Within mBEEF, PbInTe2 (P4/mmm, #123) is found to have a calculated bandgap of 0.00 eV. Ni3S (C2/m, #12) (at 5 GPa) was studied in optB88-vdW, where its calculated bandgap equals 0.00 eV. Within PBEsol+DMFT, Nb2Zr2C3 (C2/m, #12) is found to have a calculated bandgap of 0.00 eV. Mo2SnHfO10 (P-1, #2) was studied in HSE06, where its calculated bandgap equals 4.49 eV.